DFT results

LDA (SIESTA, on a learned potential's structure, single-ζ) run on a (20-23) grain boundary in Ru with C in hole 1 finished: resistance-area product = 0.6245 fΩ m²
PET-MAD (a learned potential) run on Σ13(510) grain boundary in Mo with B at interstitial sites 1 and 3 finished: average segregation energy per defect = -1.72 eV, γGB = -0.492 J/m^2, volume expansion per unit boundary area = 0.625 Å
CCSD(T) at the basis limit run on HF + H3Si-OCF3 reaction finished: E_act = 1.132 eV, reaction energy ΔE = -0.364 eV
a tunnelling model on r2SCAN (VASP, relaxed, datasets: semicore) run on Ga impurity occupying Ge site 7 in the amorphous Ti0.50Ge0.50 contact film on Ge (sample 1, neighbouring atoms: 7 Ti and 1 Ge) finished: common logarithm of the specific contact resistance ρc in Ω·cm² = -9.11
PET-MAD (a learned potential) run on adsorbed oxygen on a single-layer Pd skin on Ir(111) (slab strained by -3%) finished: adsorption energy of atomic oxygen at 1/4 monolayer coverage = -1.90 eV, adsorption energy of oxygen on increasing the coverage from 1/4 to 1/2 ML = -0.958 eV, differential Ead of O (θ from 1/2 to 1 ML) = 0.529 eV, ν⊥(O) at 1/4 ML = 495 cm⁻¹
LDA (SIESTA, on a learned potential's structure, single-ζ) run on a Σ3(111) grain boundary in Cu with C in hole 1 finished: resistance-area product = 0.8617 fΩ m²
HSE06 with spin–orbit coupling run on S_Ge at the a-Ti0.50(Si,Ge)0.50/Si0.5Ge0.5 contact (plane 2, site 3, 2 Ge + 2 Si neighbours, wide sample 1) finished: segregation energy ΔE_seg vs. bulk = -2.17 eV, ΔΦBn = -0.266 eV
RPA (GPAW, cutoff ev: 380, free layers: 2, layers: 4) run on O/Pt/Ir/Pt(111) at +0.5% strain finished: adsorption energy of atomic oxygen at 1/4 monolayer coverage = -1.05 eV, adsorption energy of oxygen on increasing the coverage from 1/4 to 1/2 ML = -0.591 eV, differential Ead of O (θ from 1/2 to 1 ML) = 0.234 eV
BEEF-vdW (VASP, free layers: 2, layers: 4) run on oxygen on the (110) face of iron subjected to +3% strain finished: adsorption energy of atomic oxygen at 1/4 monolayer coverage = -3.20 eV, adsorption energy of oxygen on increasing the coverage from 1/4 to 1/2 ML = -2.25 eV, differential Ead of O (θ from 1/2 to 1 ML) = -1.41 eV, ν⊥(O) at 1/4 ML = 447 cm⁻¹
PET-MAD (a learned potential) run on Ge hopping along Si³⁺-O-Ge(for Si⁴⁺) at a Si(110)/SiO2 interface, model C (across 13: Si-O-Si 136°) at -11.0% strain finished: defect formation energy relative to the atom in c-Si = 0.247 eV, total-energy change for the migration step = 1.04 eV
PET-MAD (a learned potential) run on Σ3 (110) twist grain boundary in Mo with S at interstitial site 1 and C at interstitial site 2 finished: average segregation energy per defect = -0.901 eV, volume expansion per unit boundary area = 0.710 Å
PET-MAD (a learned potential) run on Ru grain boundary on (10-11) with interstitial hole 1 occupied by B finished: average segregation energy per defect = -1.12 eV, γGB = -0.961 J/m^2, volume expansion per unit boundary area = 0.500 Å
PET-MAD (a learned potential) run on O on the Ir(111)-supported Mo monolayer with an interlayer of Ag finished: adsorption energy of atomic oxygen at 1/4 monolayer coverage = -5.38 eV, adsorption energy of oxygen on increasing the coverage from 1/4 to 1/2 ML = -5.07 eV, differential Ead of O (θ from 1/2 to 1 ML) = -4.74 eV, ν⊥(O) at 1/4 ML = 504 cm⁻¹
r2SCAN (VASP, relaxed) run on S substituting for Si in atomic layer 1 of the interface between amorphous Ti0.50Si0.50 and Si (site 3, coordinated by 6 Ti and 2 Si, sample 11) finished: segregation energy ΔE_seg vs. bulk = -2.81 eV, ΔΦBn = 0.118 eV, ΔV on dopant incorporation = 4.43 Å^3
CCSD(T) at the basis limit run on the insertion of In(CH3) into H3Si-SiH3 finished: insertion barrier height = 114.71 kJ/mol, overall reaction energy = -41.74 kJ/mol, singlet-triplet energy gap ΔEST of the attacker = 196.70 kJ/mol
HSE06 (VASP, on relaxed structures) run on interfacial B diffusing along the Se-Si(IV)-O pathway at SiO2/Si(001) with one O replaced by Se (model B, around site no. 27, θ(Si-O-Si) = 153° and 144°) finished: total-energy change for the migration step = 1.33 eV, diffusion barrier = 2.91 eV
the mean of r2SCAN and BEEF-vdW run on oxygen on the (111) face of iridium subjected to +1% strain finished: adsorption energy of atomic oxygen at 1/4 monolayer coverage = -1.66 eV, adsorption energy of oxygen on increasing the coverage from 1/4 to 1/2 ML = -1.36 eV, differential Ead of O (θ from 1/2 to 1 ML) = -0.498 eV, work function shift at 1/4 ML coverage = 0.18 eV, ν⊥(O) at 1/4 ML = 469 cm⁻¹, energy change ΔE for reversing the order of the top two layers beneath an oxygen adlayer = 0.00 eV per atom
PET-MAD (a learned potential) run on oxygen on a monolayer of Ni on V(110) at -4% strain finished: adsorption energy of atomic oxygen at 1/4 monolayer coverage = -3.20 eV, adsorption energy of oxygen on increasing the coverage from 1/4 to 1/2 ML = -2.07 eV, differential Ead of O (θ from 1/2 to 1 ML) = -1.10 eV, ν⊥(O) at 1/4 ML = 268 cm⁻¹
CCSD(T) at the basis limit run on pathway for B(OH) insertion into the H3C-SiH3 bond finished: insertion barrier height = 114.23 kJ/mol, overall reaction energy = -202.03 kJ/mol, singlet-triplet energy gap ΔEST of the attacker = 299.75 kJ/mol
the mean of r2SCAN and BEEF-vdW run on O/Mo/Tc/Mo(110) at -3% strain finished: adsorption energy of atomic oxygen at 1/4 monolayer coverage = -4.40 eV, adsorption energy of oxygen on increasing the coverage from 1/4 to 1/2 ML = -3.75 eV, work function shift at 1/4 ML coverage = -0.12 eV, ν⊥(O) at 1/4 ML = 506 cm⁻¹, energy change ΔE for reversing the order of the top two layers beneath an oxygen adlayer = 0.051 eV per atom
HSE06 run on O hopping along Si²⁺-BH(for O)-Si⁴⁺ at a thick Si(001)/SiO2 interface, model F (across 25: Si-O-Si 159°) at +2.5% strain finished: total-energy change for the migration step = -0.286 eV, diffusion barrier = 3.37 eV
r2SCAN (our DFT code, on a learned potential's structure, coarse mesh) run on (10-13) grain boundary in ruthenium with carbon filling interstice 1 and sulfur replacing the host atom at the open site finished: average segregation energy per defect = -1.10 eV, γGB = -0.692 J/m^2
r2SCAN run on P for Si in plane 1 (site 5, with 1 Ti and 4 Si as neighbours) at a contact of amorphous Ti0.50Si0.50 on Si, wide sample 6 finished: ΔV on dopant incorporation = -4.04 Å^3, remaining energy difference once the dopant is removed = 0.0010 eV, unsigned residual change in volume following dopant removal = 0.037 Å^3
LDA (SIESTA, on a learned potential's structure, single-ζ) run on a Σ17(410) grain boundary in Cu with S for its roomy atom and S for its tight atom finished: resistance-area product = 0.9131 fΩ m²